Simulation summary

antiferrodistortive SrTiO3, nitrogen dopant on an oxygen site (6-fold site), 16.7% N; DFT-LDA; total spin magnetic moment of the cell: 0.945 Bohr magnetons; maximum atom-resolved spin moment: 0.493 Bohr magnetons